DFT results

Crystal & Case & Theory & Remark & Result \\
\hline
a bilayer of H-MoSTe (S-Mo-Te from the bottom) on WSe2 with its upper layer shifted 5/12 of the cell's long diagonal from AbA AcA stacking & sites lettered from the bottom, anions in capitals, strained to a common lattice, AbA BaB is at 1/3 & r2SCAN+rVV10 & not checked against measurements & total energy minus that of the AbA BaB stacking sequence 9.27 meV per unit cell; van der Waals gap (distance between facing atomic planes) 3.213 angstrom; ΔV (top vacuum − bottom vacuum) 1420.4 mV \\
bilayer of WSSe (Se-W-S from the bottom) on MoSSe (S-Mo-Se from the bottom) with its upper layer shifted 5/6 of the cell's long diagonal from AbA AcA stacking & sites lettered from the bottom, anions in capitals, strained to a common lattice, AbA BaB is at 1/3 & r2SCAN+rVV10 & not checked against measurements & total energy minus that of the AbA BaB stacking sequence 48.53 meV per unit cell; van der Waals gap (distance between facing atomic planes) 3.656 angstrom; ΔV (top vacuum − bottom vacuum) 45.1 mV \\
bilayer of WSSe (Se-W-S from the bottom) on WSSe (S-W-Se from the bottom) midway between AbA BaB and AbA CbC stacking & bottom-up stacking notation, uppercase anions & LDA & not checked against measurements & total energy minus that of the AbA BaB stacking sequence 34.46 meV per unit cell; van der Waals gap (distance between facing atomic planes) 3.310 angstrom \\